Calculated properties

Ba3Si6O9N4 (P3), neutral Si-site vacancy, site 3d at 0.04 0.79 0.48, Si-rich by r²SCAN => formation energy 10.6 eV
BaY2Si2O7F2 (P-1), substitutional Zr on the Y site, site 2i at 0.17 0.2 0.62, in the growth that favours it most by r²SCAN with HSE06 band edges => formation energy with Fermi level at valence band top (charge +1) -3.52 eV, formation energy with Fermi level at valence band top (charge 0) 1.60 eV, formation energy with Fermi level at valence band top (charge -1) 7.75 eV
Hf2ZrN4 (hafnium zirconium nitride) (Cmcm), (130)-oriented surface, top layer N, then Zr, from the bulk band edges by HSE06 => electron affinity 3.7 eV
(01-1) C14H14CuN4O8 surface (P-1), top layer H, then H (out of CH), C (out of CH), O, H (out of CH), CN, C (out of CH) and CH, from the bulk band edges by r²SCAN+rVV10 => ionization potential 4.8 eV
Ta2Ni3S8 (tantalum nickel sulfide) (Pbam), substitutional W on the Ta site by HSE06 (remark: further charges may be stable) => transition level above valence band (+1/0) 0.82 eV, transition level below conduction band (+1/0) 0.27 eV
Ba4Cu (Cmce) by r²SCAN+rVV10 => volume 54 Å³/atom
BaNi2Ge2 (barium nickel germanide) (Pnma), isolated Si impurity by r²SCAN (remark: it replaces Ge) => heat of solution at saturation 0.25 eV, change of volume -1.1 Å³ per solute atom
alpha-Y2TiO5 by r²SCAN => volume 13 Å³/atom